Calculated properties

With HSE06 on r2SCAN geometries, we obtain for a Zn atom (bonded to 5 O; to 4 O without the defect; 2.55 Å from the defect) at interstitial H (charge -1; as a hydroxyl; nearest metals Zn at 2.5 Å, Zn at 2.6 Å, Ga at 2.9 Å, In at 3.4 Å and Ga at 3.5 Å) in amorphous phase of In-Ga-Zn-O with 1:1:2 cation stoichiometry (remark: such values missed their lab check; a learned potential made the glass; metals trap two of the electrons, and in HSE06 such forms are almost never as stable as charge +1) a quadrupole coupling C_Q of ⁶⁷Zn of -8.7 MHz.
Calculations on the reaction SiH2(g) + CH3* → CH2(SiH3)* (insertion in a surface bond) at a surface Si atom on 4H-SiC(0001) with H on all other sites (H adsorbed on a neighbouring Si atom, 0.98 nm² slab cell) with transition-state theory on ωB97M-V//r2SCAN+rVV10 (remark: not checked against measurements; a structure isn't fully relaxed) yield a log10 of the rate of crossing the barrier in s⁻¹ (from the gas at 1 Torr, per free site, 1100 °C) of -0.5, a log10 of the rate of crossing the barrier in s⁻¹ (from the gas at 1 Torr, per free site, 1350 °C) of 0.0 and a log10 of the rate of crossing the barrier in s⁻¹ (from the gas at 1 Torr, per free site, 1600 °C) of 0.5.
Calculations on a Be-on-Zn substitution in GaInZnO4 (space group R3m) (μi = μi(pure element) for every species) with rev-vdW-DF2 with HSE06 band edges (remark: not checked against measurements) yield a formation energy with Fermi level in mid gap of -2.09 eV and a most stable charge with Fermi level in mid gap of 0.00 e.
With HSE06 ΔSCF on r2SCAN+rVV10 geometries, we obtain for a Cl atom (bonded to Hf, and to 2 Hf of the surface) of intact adsorbed HfCl4 on bare (-111) surface of monoclinic HfO2 (coverage = 0.76/nm2) (remark: its lab check passed, but had no case like this; partly dissociated, with a bond stretched by over 18%) a core-level Cl 2p3/2 binding energy (from the vacuum level of the adsorbate-free surface, calibrated to one measured line) of 203.83 eV.
Calculations on B on Si's site next to a vacancy of O in alpha-quartz SiO2 (space group P3221) (charge 0, spin 1/2, about C1 symmetry, nucleus: O with 1 B at 1.37 Å and 1 Si at 1.62 Å, 4.02 Å from the atom with the most spin) with DD-PBE0 on HSE06 geometries yield an isotropic ¹⁷O hyperfine coupling a of -3.56 MHz, an axial ¹⁷O hyperfine coupling b (A∥ = a + 2b) of -0.64 MHz, a quadrupole coupling eQVzz/h of ¹⁷O of -6.00 MHz and a net spin on the atom (in its Voronoi cell) of 0.008 electrons.
Calculations on a Si dangling bond (backed by two Si and one O) with added F near the interface of Al2O3 on Si(001) (0.6 Å into the Si from interface 1, the upper (001) face of Si against Al2O3) with HISS (remark: one site in one model; shallow levels aren't counted; a lower structure may be missing) yield a stable charge across the gap of Si of 0.00 e.
Calculations on the reaction CHCHCCCHO* → CCCHO* + C2H2* on Mo(321) with rev-vdW-DF2 (remark: this method missed its lab check) yield an activation barrier from the adsorbed reactant of 0.59 eV.
Calculations on the aqueous equilibrium [NbOCl(OH)3(H2O)]⁻ ⇌ [NbOCl(OH)4]²⁻ + H⁺ with ωB97M-V/SMD//B3LYP-D4 with 12 explicit outer waters (remark: this method missed its lab check; the method's mean absolute error on like measurements is 1.6 log units; a species often fell apart among outer waters) yield a pKa at 25 °C of 8.6 and a standard Gibbs energy of reaction at 25 °C of 48.8 kJ/mol.
With r2SCAN, we obtain for a substrate-free layer, 3.06 nm thick, parallel to the (110) plane of Au (space group Fm-3m) (d = 21 ML, current parallel to [001], T = 300 K) (remark: not checked against measurements) a ballistic conductance per width of 29.6 G₀/nm, a ballistic conductance per cross-sectional area of 0.747 ×10¹⁵ S/m², a ratio to the bulk's ballistic conductance per area of 0.862 and a ratio to the bulk's conductivity (at the same constant relaxation time) of 0.747.
With scalar-relativistic r2SCAN, we obtain for the C–Ir pair (neutral atoms, isolated) (lowest electronic state found, interaction energy divided by the bare nuclear Coulomb repulsion) (remark: not checked against measurements) a screening function (0.2 Å apart) of 0.219, a screening function (0.25 Å apart) of 0.168, a screening function (0.3 Å apart) of 0.132, a screening function (0.35 Å apart) of 0.103, a screening function (0.4 Å apart) of 0.0818 and a screening function (0.45 Å apart) of 0.0655.
Calculations on the Si–N bond-breaking reaction between HF and SiF3-NH2 (silicon nitride in the cluster approximation) under aqueous conditions (extra explicit waters: 3, etchant: 1 M, mechanism: associative) with ωB97M-V/C-PCM//B3LYP-D4 (remark: this method missed its lab check; ωB97M-V's Si-N barriers are far below those from measured etch rates) yield a Gibbs energy barrier at 25 °C (largest rise from the reactants or any minimum reached first) of 75.9 kJ/mol and a log10 of the Eyring rate per bond in s⁻¹ (25 °C, 1 mol/L of etchant) of -0.5.
Calculations on a C atom (bonded to 3 H and C) of intact adsorbed acetic acid on pristine α-Al2O3(0001) (coverage = 0.73/nm2) with HSE06 ΔSCF on r2SCAN+rVV10 geometries (remark: at best metastable, as a reacted form is lower) yield a core-level C 1s binding energy (from the vacuum level of the adsorbate-free surface, calibrated to one measured line) of 291.26 eV.